Compound & Case & Functional & Remark & Result \\
\hline
gas-phase proton-transfer reaction W(CH$_{3}$)$_{5}$Cl + HCl → W(CH$_{3}$)$_{4}$Cl$_{2}$ + CH$_{4}$ & - & transition-state theory with Eckart tunneling on r²SCAN-D4//ωB97X-D3(BJ) & the same calculation in ωB97M-V missed its lab check on rates & log₁₀[k$_{∞}$(100 °C)/(cm³ molec⁻¹ s⁻¹)] -19.1; log₁₀[k$_{∞}$(200 °C)/(cm³ molec⁻¹ s⁻¹)] -18.1; log₁₀[k$_{∞}$(300 °C)/(cm³ molec⁻¹ s⁻¹)] -17.4; log₁₀[k$_{∞}$(400 °C)/(cm³ molec⁻¹ s⁻¹)] -16.8 \\
oxo-transfer reaction Mo(CH$_{2}$CHCHCH$_{2}$)$_{2}$ + N$_{2}$O → MoO(CH$_{2}$CHCHCH$_{2}$)$_{2}$ + N$_{2}$ in the gas phase & - & transition-state theory with Eckart tunneling on r²SCAN-D4//ωB97X-D3(BJ) & the same calculation in ωB97M-V missed its lab check on rates; needs a change of spin, so may be far slower; overstated, as the saddle lies below the reactants; a far lower saddle may exist & common logarithm of the limiting high-pressure second-order rate constant in cm³/(molecule·s) at 100 °C via the triplet pathway -9.4; common logarithm of the limiting high-pressure second-order rate constant in cm³/(molecule·s) at 200 °C via the triplet pathway -9.5; common logarithm of the limiting high-pressure second-order rate constant in cm³/(molecule·s) at 300 °C via the triplet pathway -9.9; common logarithm of the limiting high-pressure second-order rate constant in cm³/(molecule·s) at 400 °C via the triplet pathway -10.3 \\
gas-phase ligand-exchange reaction SiBr$_{4}$ + SiH$_{2}$I$_{2}$ → SiBr$_{3}$I + SiH$_{2}$BrI & - & transition-state theory with Eckart tunneling on PBE0-D3(BJ)//ωB97X-D3(BJ) & not checked against measurements & log₁₀[k$_{∞}$(100 °C)/(cm³ molec⁻¹ s⁻¹)] -37.1; log₁₀[k$_{∞}$(200 °C)/(cm³ molec⁻¹ s⁻¹)] -32.5; log₁₀[k$_{∞}$(300 °C)/(cm³ molec⁻¹ s⁻¹)] -29.5; log₁₀[k$_{∞}$(400 °C)/(cm³ molec⁻¹ s⁻¹)] -27.3 \\
Ta((CH$_{3}$)$_{3}$CN)(N(CH$_{3}$)$_{2}$)3 + SiHCl$_{3}$ gas-phase silylation to Ta((CH$_{3}$)$_{3}$CN)(N(CH$_{3}$)$_{2}$)2(SiCl$_{3}$) + HN(CH$_{3}$)$_{2}$ & - & transition-state theory with Eckart tunneling on r²SCAN-D4//ωB97X-D3(BJ) & not checked against measurements; one step's saddle wasn't found in DFT & log₁₀[k$_{∞}$(100 °C)/(cm³ molec⁻¹ s⁻¹)] -21.0; log₁₀[k$_{∞}$(200 °C)/(cm³ molec⁻¹ s⁻¹)] -19.7; log₁₀[k$_{∞}$(300 °C)/(cm³ molec⁻¹ s⁻¹)] -18.9; log₁₀[k$_{∞}$(400 °C)/(cm³ molec⁻¹ s⁻¹)] -18.3 \\
the gas-phase protolysis Ga(CH3)3 + HN(CH3)2 → Ga(N(CH3)2)(CH3)2 + CH4 & - & transition-state theory with Eckart tunneling on CCSD(T)//ωB97X-D3(BJ) & the same calculation in ωB97M-V missed its lab check on rates; its basis overbinds saddles with such heavy atoms, so the barrier is probably too low & log₁₀[k$_{∞}$(100 °C)/(cm³ molec⁻¹ s⁻¹)] -21.6; log₁₀[k$_{∞}$(200 °C)/(cm³ molec⁻¹ s⁻¹)] -20.2; log₁₀[k$_{∞}$(300 °C)/(cm³ molec⁻¹ s⁻¹)] -19.2; log₁₀[k$_{∞}$(400 °C)/(cm³ molec⁻¹ s⁻¹)] -18.5 \\
RuCl2(CO)2 + N2O → RuOCl2(CO)2 + N2 (O transfer, gas phase) & - & transition-state theory with Eckart tunneling on ωB97M-V//ωB97X-D3(BJ) & this method missed its lab check on rates; a far lower saddle may exist & log₁₀[k$_{∞}$(100 °C)/(cm³ molec⁻¹ s⁻¹)] -26.4; log₁₀[k$_{∞}$(200 °C)/(cm³ molec⁻¹ s⁻¹)] -23.6; log₁₀[k$_{∞}$(300 °C)/(cm³ molec⁻¹ s⁻¹)] -21.7; log₁₀[k$_{∞}$(400 °C)/(cm³ molec⁻¹ s⁻¹)] -20.3 \\
the gas-phase ligand exchange MoI4 + Zn(C2H5)2 → Mo(C2H5)I3 + Zn(C2H5)I & - & transition-state theory with Eckart tunneling on ωB97M-V//ωB97X-D3(BJ) & not checked against measurements; overstated, as the saddle lies below the reactants & log₁₀[k$_{∞}$(100 °C)/(cm³ molec⁻¹ s⁻¹)] -14.4; log₁₀[k$_{∞}$(200 °C)/(cm³ molec⁻¹ s⁻¹)] -14.7; log₁₀[k$_{∞}$(300 °C)/(cm³ molec⁻¹ s⁻¹)] -14.9; log₁₀[k$_{∞}$(400 °C)/(cm³ molec⁻¹ s⁻¹)] -14.9 \\
gas-phase ligand exchange PtH2(CH3)Cp + AlH3 → PtH3Cp + AlH2(CH3) & - & transition-state theory with Eckart tunneling on r²SCAN-D4//ωB97X-D3(BJ) & not checked against measurements; one step's saddle wasn't found in DFT & log₁₀[k$_{∞}$(100 °C)/(cm³ molec⁻¹ s⁻¹)] -16.4; log₁₀[k$_{∞}$(200 °C)/(cm³ molec⁻¹ s⁻¹)] -15.8; log₁₀[k$_{∞}$(300 °C)/(cm³ molec⁻¹ s⁻¹)] -15.4; log₁₀[k$_{∞}$(400 °C)/(cm³ molec⁻¹ s⁻¹)] -15.0 \\
gas-phase proton-transfer reaction HfFI$_{3}$ + HF → HfF$_{2}$I$_{2}$ + HI & - & transition-state theory with Eckart tunneling on ωB97M-V//ωB97X-D3(BJ) & this method missed its lab check on rates & log₁₀[k$_{∞}$(100 °C)/(cm³ molec⁻¹ s⁻¹)] -12.8; log₁₀[k$_{∞}$(200 °C)/(cm³ molec⁻¹ s⁻¹)] -12.8; log₁₀[k$_{∞}$(300 °C)/(cm³ molec⁻¹ s⁻¹)] -12.7; log₁₀[k$_{∞}$(400 °C)/(cm³ molec⁻¹ s⁻¹)] -12.6 \\
gas-phase protolysis MoH(NH2)Cp2 + NH3 → Mo(NH2)2Cp2 + H2 & - & transition-state theory with Eckart tunneling on ωB97M-V//ωB97X-D3(BJ) & this method missed its lab check on rates & log₁₀[k$_{∞}$(100 °C)/(cm³ molec⁻¹ s⁻¹)] -39.6; log₁₀[k$_{∞}$(200 °C)/(cm³ molec⁻¹ s⁻¹)] -34.1; log₁₀[k$_{∞}$(300 °C)/(cm³ molec⁻¹ s⁻¹)] -30.4; log₁₀[k$_{∞}$(400 °C)/(cm³ molec⁻¹ s⁻¹)] -27.8 \\
gas-phase ligand exchange Ti(N(CH3)2)2Cl2 + SiH2Cl2 → Ti(N(CH3)2)Cl3 + SiH2ClN(CH3)2 & - & transition-state theory with Eckart tunneling on r²SCAN-D4//ωB97X-D3(BJ) & not checked against measurements; a lower saddle may exist & log₁₀[k$_{∞}$(100 °C)/(cm³ molec⁻¹ s⁻¹)] -20.8; log₁₀[k$_{∞}$(200 °C)/(cm³ molec⁻¹ s⁻¹)] -20.0; log₁₀[k$_{∞}$(300 °C)/(cm³ molec⁻¹ s⁻¹)] -19.4; log₁₀[k$_{∞}$(400 °C)/(cm³ molec⁻¹ s⁻¹)] -19.0 \\
gas-phase ligand transfer SiH[N(CH$_{3}$)$_{2}$]3 + BH$_{3}$ → SiH$_{2}$[N(CH$_{3}$)$_{2}$]2 + BH$_{2}$N(CH$_{3}$)$_{2}$ & - & transition-state theory with Eckart tunneling on r²SCAN-D4//ωB97X-D3(BJ) & not checked against measurements; overstated, as the saddle lies below the reactants & log₁₀[k$_{∞}$(100 °C)/(cm³ molec⁻¹ s⁻¹)] -9.2; log₁₀[k$_{∞}$(200 °C)/(cm³ molec⁻¹ s⁻¹)] -9.3; log₁₀[k$_{∞}$(300 °C)/(cm³ molec⁻¹ s⁻¹)] -9.9; log₁₀[k$_{∞}$(400 °C)/(cm³ molec⁻¹ s⁻¹)] -10.4 \\
gas-phase formation of SiH$_{2}$ISiCl$_{3}$ and HI from SiH$_{2}$I$_{2}$ and SiHCl$_{3}$ by silylation & - & transition-state theory with Eckart tunneling on PW6B95-D3(BJ)//ωB97X-D3(BJ) & not checked against measurements & log₁₀[k$_{∞}$(100 °C)/(cm³ molec⁻¹ s⁻¹)] -45.0; log₁₀[k$_{∞}$(200 °C)/(cm³ molec⁻¹ s⁻¹)] -38.6; log₁₀[k$_{∞}$(300 °C)/(cm³ molec⁻¹ s⁻¹)] -34.5; log₁₀[k$_{∞}$(400 °C)/(cm³ molec⁻¹ s⁻¹)] -31.5 \\
(MeCp)Rh(chd) + CH$_{3}$CH$_{2}$OH gas-phase protolysis to Rh(CH$_{3}$CH$_{2}$O)(chd) + MeCpH & MeCpH: 1-methylcyclopentadiene, chd: 1,3-cyclohexadiene & transition-state theory with Eckart tunneling on r²SCAN-D4//ωB97X-D3(BJ) & the same calculation in ωB97M-V missed its lab check on rates & log₁₀[k$_{∞}$(100 °C)/(cm³ molec⁻¹ s⁻¹)] -30.1; log₁₀[k$_{∞}$(200 °C)/(cm³ molec⁻¹ s⁻¹)] -26.6; log₁₀[k$_{∞}$(300 °C)/(cm³ molec⁻¹ s⁻¹)] -24.6; log₁₀[k$_{∞}$(400 °C)/(cm³ molec⁻¹ s⁻¹)] -23.2 \\
gas-phase proton-transfer reaction Ta(CH$_{3}$)$_{3}$Cl$_{2}$ + HCOOH → Ta(HCOO)(CH$_{3}$)$_{3}$Cl + HCl & - & transition-state theory with Eckart tunneling on PW6B95-D3(BJ)//ωB97X-D3(BJ) & the same calculation in ωB97M-V missed its lab check on rates & log₁₀[k$_{∞}$(100 °C)/(cm³ molec⁻¹ s⁻¹)] -16.3; log₁₀[k$_{∞}$(200 °C)/(cm³ molec⁻¹ s⁻¹)] -16.0; log₁₀[k$_{∞}$(300 °C)/(cm³ molec⁻¹ s⁻¹)] -15.8; log₁₀[k$_{∞}$(400 °C)/(cm³ molec⁻¹ s⁻¹)] -15.6 \\
gas-phase proton-transfer reaction WOF$_{3}$I + HI → WOF$_{2}$I$_{2}$ + HF & - & transition-state theory with Eckart tunneling on PBE0-D3(BJ)//ωB97X-D3(BJ) & the same calculation in ωB97M-V missed its lab check on rates & log₁₀[k$_{∞}$(100 °C)/(cm³ molec⁻¹ s⁻¹)] -20.4; log₁₀[k$_{∞}$(200 °C)/(cm³ molec⁻¹ s⁻¹)] -19.0; log₁₀[k$_{∞}$(300 °C)/(cm³ molec⁻¹ s⁻¹)] -18.1; log₁₀[k$_{∞}$(400 °C)/(cm³ molec⁻¹ s⁻¹)] -17.5 \\
RuF5 + SiHCl3 → Ru(SiCl3)F4 + HF (silylation, gas phase) & - & transition-state theory with Eckart tunneling on r²SCAN-D4//ωB97X-D3(BJ) & not checked against measurements; a far lower saddle may exist & log₁₀[k$_{∞}$(100 °C)/(cm³ molec⁻¹ s⁻¹)] -21.6; log₁₀[k$_{∞}$(200 °C)/(cm³ molec⁻¹ s⁻¹)] -20.3; log₁₀[k$_{∞}$(300 °C)/(cm³ molec⁻¹ s⁻¹)] -19.3; log₁₀[k$_{∞}$(400 °C)/(cm³ molec⁻¹ s⁻¹)] -18.6 \\
vapor-phase conversion of Ru(CO)$_{4}$ into RuHF(CO)$_{4}$ via HF oxidative addition & - & transition-state theory with Eckart tunneling on r²SCAN-D4//ωB97X-D3(BJ) & the same calculation in ωB97M-V missed its lab check on rates; may be far slower at low pressure & log₁₀[k$_{∞}$(100 °C)/(cm³ molec⁻¹ s⁻¹)] -19.9; log₁₀[k$_{∞}$(200 °C)/(cm³ molec⁻¹ s⁻¹)] -18.5; log₁₀[k$_{∞}$(300 °C)/(cm³ molec⁻¹ s⁻¹)] -17.5; log₁₀[k$_{∞}$(400 °C)/(cm³ molec⁻¹ s⁻¹)] -16.8 \\
the gas-phase protolysis MnCp2 + CH3SH → Mn(CH3S)Cp + CpH & - & transition-state theory with Eckart tunneling on PW6B95-D3(BJ)//ωB97X-D3(BJ) & the same calculation in ωB97M-V missed its lab check on rates; a ground state's spin is unsure & log₁₀[k$_{∞}$(100 °C)/(cm³ molec⁻¹ s⁻¹)] -17.8; log₁₀[k$_{∞}$(200 °C)/(cm³ molec⁻¹ s⁻¹)] -17.0; log₁₀[k$_{∞}$(300 °C)/(cm³ molec⁻¹ s⁻¹)] -16.5; log₁₀[k$_{∞}$(400 °C)/(cm³ molec⁻¹ s⁻¹)] -16.1 \\
vapor-phase conversion of CoCl$_{2}$ into Co(SiH$_{2}$Cl)Cl$_{3}$ via SiH$_{2}$Cl$_{2}$ oxidative addition & - & transition-state theory with Eckart tunneling on PW6B95-D3(BJ)//ωB97X-D3(BJ) & the same calculation in ωB97M-V missed its lab check on rates; needs a change of spin, so may be far slower; may be far slower at low pressure; a path in another spin may be far faster & log10 of the rate constant in cm³ molecule⁻¹ s⁻¹ (100 °C, sextet path, high-pressure limit) -65.5; log10 of the rate constant in cm³ molecule⁻¹ s⁻¹ (200 °C, sextet path, high-pressure limit) -54.4; log10 of the rate constant in cm³ molecule⁻¹ s⁻¹ (300 °C, sextet path, high-pressure limit) -47.1; log10 of the rate constant in cm³ molecule⁻¹ s⁻¹ (400 °C, sextet path, high-pressure limit) -42.0 \\
the gas-phase ligand exchange Ni(CH2CHCH2)Cp + Al(C2H5)3 → Ni(C2H5)Cp + Al(CH2CHCH2)(C2H5)2 & - & transition-state theory with Eckart tunneling on ωB97M-V//ωB97X-D3(BJ) & not checked against measurements; spin-contaminated; another path may be far faster & log₁₀[k$_{∞}$(100 °C)/(cm³ molec⁻¹ s⁻¹)] -27.1; log₁₀[k$_{∞}$(200 °C)/(cm³ molec⁻¹ s⁻¹)] -24.7; log₁₀[k$_{∞}$(300 °C)/(cm³ molec⁻¹ s⁻¹)] -23.1; log₁₀[k$_{∞}$(400 °C)/(cm³ molec⁻¹ s⁻¹)] -22.0 \\
gas-phase formation of Pt(SiH$_{3}$)(CH$_{3}$)(CO)$_{2}$ and SiH$_{3}$CH$_{3}$ from Pt(CH$_{3}$)$_{2}$(CO)$_{2}$ and Si$_{2}$H$_{6}$ by silylation & - & transition-state theory with Eckart tunneling on ωB97M-V//ωB97X-D3(BJ) & not checked against measurements; a far lower saddle may exist & log₁₀[k$_{∞}$(100 °C)/(cm³ molec⁻¹ s⁻¹)] -27.6; log₁₀[k$_{∞}$(200 °C)/(cm³ molec⁻¹ s⁻¹)] -25.0; log₁₀[k$_{∞}$(300 °C)/(cm³ molec⁻¹ s⁻¹)] -23.3; log₁₀[k$_{∞}$(400 °C)/(cm³ molec⁻¹ s⁻¹)] -22.1 \\
the gas-phase oxidative addition Rh(acac)(cod) + SiH2Cl2 → Rh(SiH2Cl)(acac)(cod)Cl & acac: acetylacetonate, cod: 1,5-cyclooctadiene & transition-state theory with Eckart tunneling on r²SCAN-D4//ωB97X-D3(BJ) & the same calculation in ωB97M-V missed its lab check on rates; a lower saddle may exist; may be far slower at low pressure & log₁₀[k$_{∞}$(100 °C)/(cm³ molec⁻¹ s⁻¹)] -25.2; log₁₀[k$_{∞}$(200 °C)/(cm³ molec⁻¹ s⁻¹)] -23.2; log₁₀[k$_{∞}$(300 °C)/(cm³ molec⁻¹ s⁻¹)] -21.9; log₁₀[k$_{∞}$(400 °C)/(cm³ molec⁻¹ s⁻¹)] -21.0 \\
abstraction CoH(PF$_{3}$)$_{4}$(g) + Cl(g) → Co(PF$_{3}$)$_{4}$(g) + HCl(g) & - & transition-state theory with Eckart tunneling on ωB97M-V//ωB97X-D3(BJ) (ωB97X-V for some structures) & not checked against measurements; in ωB97M-V at 300 °C it's limited by collisions, so only an upper bound; overstated, as the saddle lies below the reactants & log₁₀[k$_{∞}$(100 °C)/(cm³ molec⁻¹ s⁻¹)] -9.4; log₁₀[k$_{∞}$(200 °C)/(cm³ molec⁻¹ s⁻¹)] -9.4; log₁₀[k$_{∞}$(300 °C)/(cm³ molec⁻¹ s⁻¹)] -9.3; log₁₀[k$_{∞}$(400 °C)/(cm³ molec⁻¹ s⁻¹)] -9.3 \\